Q: What does r²SCAN+SOC give for the (100) surface of LaZrTe3 (C2/m) (12.6 Å film)?
A: The WF is 3.8 eV.

Q: What does GGA-PBEsol give for ZrMnGe (I4/mmm)?
A: The V/N is 16 A^3/atom.

Q: What does GGA-PBEsol give for BaSrCd3Hg (R3m)?
A: The formation energy is -0.3 eV atom⁻¹.

Task: estimate the MS-B86bl result for the AgCd2GaO4 (100) surface (I-42m) (12.8 Å thick film).
Answer: theoretical electronic band gap 0.3 eV